DFT results

Calculations on the reaction CH$_3$NH* → CH$_3$* + NH* on Si-terminated MnP-type RhSi(011) (axes b < a < c) with r²SCAN+rVV10//rev-vdW-DF2 (remark: the same calculation in rev-vdW-DF2 missed its lab check) yield an activation barrier from the adsorbed reactant of 2.91 eV.

With RPBE//rev-vdW-DF2, we obtain for CH$_2$C(CH)CH$_2$(a) → CH$_2$C(C)CH$_2$(a) + H(a) on the Si-terminated (112) face of the tetragonal polymorph of MoSi$_2$ an activation barrier from the adsorbed reactant of 1.13 eV.

With rev-vdW-DF2, we obtain for MoO(OH)Cl$_2$* → MoOCl$_2$* + OH* on Mo(321) (remark: this method missed its lab check; further bonds break past the saddle) an activation barrier from the adsorbed reactant of 0.43 eV.

With optB88-vdW//rev-vdW-DF2, we obtain for the loss of one H atom from adsorbed CH$_3$CH$_2$CH$_2$C to the Rh(211) surface, leaving CH$_3$CH$_2$CHC* and H* (remark: the same calculation in rev-vdW-DF2 missed its lab check) an activation barrier from the adsorbed reactant of 0.56 eV.

With r²SCAN+rVV10//rev-vdW-DF2, we obtain for the reaction Ru(CH3C(CH2)C(CH2)CH2)(CO)3* → Ru(CO)3* + CH3C(CH2)C(CH2)CH2* on Ru/Si-terminated CsCl-type RuSi(110) (remark: the same calculation in rev-vdW-DF2 missed its lab check) an activation barrier from the adsorbed reactant of 0.96 eV.

Calculations on the reaction Co(tmeda)* → Co(CH3N(CH3)CH2CHN(CH3)CH3)* + H* on Al/Co-terminated CoAl(110) (tmeda: tetramethylethylenediamine) with rev-vdW-DF2 (remark: this method missed its lab check; the barrier may be too low, as DFT didn't follow the whole path) yield an activation barrier from the adsorbed reactant of 0.99 eV.

Calculations on the reaction CH3C(CH2)C(CH3)CH3* → dmbd* + H* on Ru(10-11) (dmbd: 2,3-dimethylbutadiene) with rev-vdW-DF2 (remark: this method missed its lab check) yield an activation barrier from the adsorbed reactant of 0.12 eV.

Calculations on the reaction Ru(OH)* → RuO* + H* on Al-terminated RuAl(100) with optB88-vdW//rev-vdW-DF2 (remark: the same calculation in rev-vdW-DF2 missed its lab check) yield an activation barrier from the adsorbed reactant of 1.08 eV.

Calculations on the reaction acac* → CH3C(CH)O* + CH3CO* on Ni/Si-terminated NiSi(111) (acac: acetylacetonate) with rev-vdW-DF2 (remark: this method missed its lab check; the barrier may be too low, as DFT didn't follow the whole path) yield an activation barrier from the adsorbed reactant of 0.75 eV.

Calculations on the reaction NH2N* → NHN* + H* on W(110) with RPBE//rev-vdW-DF2 yield an activation barrier from the adsorbed reactant of 1.13 eV.

Calculations on the reaction Ti(C6H6)* → Ti(cyclo[CCHCHCHCHCH])* + H* on Si-terminated C54-TiSi2(111) with r²SCAN+rVV10//rev-vdW-DF2 (remark: the same calculation in rev-vdW-DF2 missed its lab check; the barrier may be too low, as DFT didn't follow the whole path) yield an activation barrier from the adsorbed reactant of 1.97 eV.

With r²SCAN+rVV10//rev-vdW-DF2, we obtain for the splitting of surface-bound SiI$_2$N(C(CH$_3$)(NCH(CH$_3$)$_2$))(CH(CH$_3$)$_2$) into surface-bound SiI$_2$ and N,N'-diisopropylacetamidinate fragments on the Si-terminated (111) face of CoSi$_2$ (iPr-amd: N,N'-diisopropylacetamidinate) (remark: the same calculation in rev-vdW-DF2 missed its lab check) an activation barrier from the adsorbed reactant of 0.79 eV.